First-principles data

Calculations on Pt3Hf2Mg [#74] with r2SCAN meta-GGA yield an unscreened plasma energy of the conduction electrons of 4.68 eV, a minimum unscreened ħω_p over polarizations of 3.98 eV, a lowest volume plasmon energy Ep of 13.27 eV, a −ε1/ε2 at 633 nm of 0.53, a solar absorptance of an opaque sample of 39 % and a luminous transmittance of a 10 nm thick film of 44 %.
With r2SCAN meta-GGA, we obtain for Zn3Pt4Sr2Si [#115] an unscreened plasma energy of the conduction electrons of 4.44 eV, a minimum unscreened ħω_p over polarizations of 2.84 eV, a lowest volume plasmon energy Ep of 11.98 eV, a −ε1/ε2 at 633 nm of 0.46, a solar absorptance of an opaque sample of 36 % and a luminous transmittance of a 10 nm thick film of 30 %.
With r2SCAN meta-GGA, we obtain for Zn2MgBa [#62] an unscreened plasma energy of the conduction electrons of 2.92 eV, a minimum unscreened ħω_p over polarizations of 2.56 eV, a lowest volume plasmon energy Ep of 9.78 eV, a −ε1/ε2 at 633 nm of 0.56, a solar absorptance of an opaque sample of 34 % and a luminous transmittance of a 10 nm thick film of 29 %.
With r2SCAN meta-GGA, we obtain for Zn10AgPt6 [#162] an unscreened plasma energy of the conduction electrons of 5.69 eV, a minimum unscreened ħω_p over polarizations of 5.58 eV, a lowest volume plasmon energy Ep of 13.37 eV, a −ε1/ε2 at 633 nm of 1.5, a solar absorptance of an opaque sample of 24 % and a luminous transmittance of a 10 nm thick film of 37 %.
Calculations on Pu3SnC [Pm-3m] with r2SCAN meta-GGA yield an unscreened plasma energy of the conduction electrons of 1.24 eV, a lowest volume plasmon energy Ep of 12.90 eV, a solar absorptance of an opaque sample of 52 %, a luminous transmittance of a 10 nm thick film of 23 % and an interband ε2 averaged over 800–2500 nm of 18.
With r2SCAN meta-GGA, we obtain for Ca3Al2Ge2 [Immm] an unscreened plasma energy of the conduction electrons of 2.61 eV, a minimum unscreened ħω_p over polarizations of 0.94 eV, a lowest volume plasmon energy Ep of 0.73 eV, an interband absorption edge of 0.74 eV, a spectral width of the transmission window above the plasmon of 0.01 eV and a solar absorptance of an opaque sample of 58 %.
Calculations on NbZr2Mg [#123] with r2SCAN meta-GGA yield an unscreened plasma energy of the conduction electrons of 3.71 eV, a minimum unscreened ħω_p over polarizations of 3.35 eV, a lowest volume plasmon energy Ep of 16.39 eV, a solar absorptance of an opaque sample of 40 %, a luminous transmittance of a 10 nm thick film of 21 % and a width of the energy range where the principal components of Re ε differ in sign of 0.00 eV.
With r2SCAN meta-GGA, we obtain for IrRu2YB [#123] an unscreened plasma energy of the conduction electrons of 4.61 eV, a minimum unscreened ħω_p over polarizations of 3.86 eV, a lowest volume plasmon energy Ep of 13.89 eV, a solar absorptance of an opaque sample of 49 %, a luminous transmittance of a 10 nm thick film of 28 % and a width of the energy range where the principal components of Re ε differ in sign of 0.00 eV.
With r2SCAN meta-GGA, we obtain for CuScGe2 [#63] an unscreened plasma energy of the conduction electrons of 4.31 eV, a minimum unscreened ħω_p over polarizations of 2.85 eV, a lowest volume plasmon energy Ep of 15.91 eV, a −ε1/ε2 at 633 nm of 0.14, a solar absorptance of an opaque sample of 37 % and a luminous transmittance of a 10 nm thick film of 20 %.
Calculations on In3AgCu2Mg3 [#189] with r2SCAN meta-GGA yield an unscreened plasma energy of the conduction electrons of 6.52 eV, a minimum unscreened ħω_p over polarizations of 6.03 eV, a lowest volume plasmon energy Ep of 10.89 eV, a −ε1/ε2 at 633 nm of 0.69, a solar absorptance of an opaque sample of 20 % and a luminous transmittance of a 10 nm thick film of 14 %.
With r2SCAN meta-GGA, we obtain for La6ScMg5 [Cmmm] an unscreened plasma energy of the conduction electrons of 2.45 eV, a lowest volume plasmon energy Ep of 10.44 eV, a −ε1/ε2 at 633 nm of 0.38, a solar absorptance of an opaque sample of 39 %, a luminous transmittance of a 10 nm thick film of 28 % and a width of the energy range where the principal components of Re ε differ in sign of 0.00 eV.
Calculations on Ga8Cu3Pd2 [#65] with r2SCAN meta-GGA yield an unscreened plasma energy of the conduction electrons of 6.66 eV, a minimum unscreened ħω_p over polarizations of 5.81 eV, a lowest volume plasmon energy Ep of 14.73 eV, a −ε1/ε2 at 633 nm of 0.43, a solar absorptance of an opaque sample of 26 % and a luminous transmittance of a 10 nm thick film of 17 %.
Calculations on Y2Fe3Co [R-3m] with r2SCAN meta-GGA yield an unscreened plasma energy of the conduction electrons of 3.00 eV, a lowest volume plasmon energy Ep of 8.32 eV, a −ε1/ε2 at 633 nm of 0.20, a solar absorptance of an opaque sample of 41 %, a luminous transmittance of a 10 nm thick film of 23 % and a width of the energy range where the principal components of Re ε differ in sign of 0.00 eV.
Calculations on Sc5SiS4 [#87] with r2SCAN meta-GGA yield an unscreened plasma energy of the conduction electrons of 4.79 eV, a minimum unscreened ħω_p over polarizations of 4.54 eV, a lowest volume plasmon energy Ep of 18.88 eV, a solar absorptance of an opaque sample of 50 %, a luminous transmittance of a 10 nm thick film of 48 % and a width of the energy range where the principal components of Re ε differ in sign of 0.00 eV.
Calculations on Sc3As2P [#164] with r2SCAN meta-GGA yield an unscreened plasma energy of the conduction electrons of 2.67 eV, a lowest volume plasmon energy Ep of 0.64 eV, a spectral width of the transmission window above the plasmon of 0.00 eV, a solar absorptance of an opaque sample of 58 %, a luminous transmittance of a 10 nm thick film of 31 % and a width of the energy range where the principal components of Re ε differ in sign of 0.00 eV.
With r2SCAN meta-GGA, we obtain for Li2SrZn2Ge2 [R-3m] an unscreened plasma energy of the conduction electrons of 2.73 eV, a minimum unscreened ħω_p over polarizations of 2.03 eV, a lowest volume plasmon energy Ep of 12.62 eV, a solar absorptance of an opaque sample of 59 %, a luminous transmittance of a 10 nm thick film of 28 % and a width of the energy range where the principal components of Re ε differ in sign of 0.01 eV.